Calculated properties

Formula & Symmetry & Theory & Remark & Result \\
\hline
LaZnAsN & R3m & r2SCAN+D3(BJ)-ATM+SOC & - & formation enthalpy -0.89 eV atom⁻¹ \\
TiMoRu3Ni3 & P4mm & PBEsol & - & formation enthalpy -0.20 eV atom⁻¹ \\
Li2LaBiSe2S2 & P2/m & HSE06 & - & calculated bandgap energy 1.99 eV \\
MgCdZnMoO6 & R3 & r2SCAN+D3(BJ)-ATM & doubtful & effective mass of electrons 1.58 m₀ \\